DFT results

Within DFT (r2SCAN), KSr2VO5 (No. 140) is found to have a density of 4.12 g/cm³, an energy above competing phases of 93 meV/atom and a cohesive energy of 5.40 eV/atom. Within r2SCAN+rVV10, Rb4Hf5O12 (No. 147) is found to have a density of 7.15 g/cm³, an energy above competing phases of 33 meV/atom and a cohesive energy of 6.60 eV/atom. Within r2SCAN+rVV10, La2Au2In (No. 127) is found to have a density of 9.94 g/cm³, an energy above competing phases of -16 meV/atom, a cohesive energy of 4.63 eV/atom and a states at Fermi level of 0.67 per eV per atom. Ni16Si7PoO32 (No. 160) was studied in r2SCAN+U, where its density equals 5.63 g/cm³ and its energy above competing phases equals 77 meV/atom. defect chalcopyrite CdAl2S4 was studied in r2SCAN+rVV10, where its density equals 3.13 g/cm³, its energy above competing phases equals -29 meV/atom and its cohesive energy equals 4.17 eV/atom. When it is measured, the density is 3.06 g/cm³ (thiogallate). Within r2SCAN+rVV10, ScZr4ZnSb2 (No. 140) is found to have a density of 7.07 g/cm³, an energy above competing phases of 18 meV/atom, a cohesive energy of 5.12 eV/atom and a states at Fermi level of 0.64 per eV per atom. Within DFT (r2SCAN), FeRh6B3 (No. 8) is found to have a density of 10.27 g/cm³, an energy above competing phases of 40 meV/atom, a cohesive energy of 5.88 eV/atom and a states at Fermi level of 0.68 per eV per atom. Within DFT (r2SCAN), Ag2Pd2O7 (Fd-3m) is found to have a density of 7.22 g/cm³, an energy above competing phases of 91 meV/atom, a cohesive energy of 3.32 eV/atom and a states at Fermi level of 0.33 per eV per atom.